crystal	symmetry	method	remark	mixing energy relative to B2PSb and B2AsSb in the P3m1 structure [meV/atom]
B6As2PSb3	P31m	HSE06	doubtful: it includes the strain energy of another functional's geometry	-4.676